Computed values

A neutral C self-interstitial in ordered Hf0.2Zr0.8C (space group I4/mmm) (pure-element reservoirs, 50-atom supercell) was studied in r2SCAN (remark: doubtful), where its defect formation enthalpy ΔHf equals 3.62 eV.

Within r2SCAN, Cl substituting for Te (site 2 of 2) in Y6As2PTe3 (space group P-1) (1 in 9) is found to have an energy of substitution of 0.04 eV.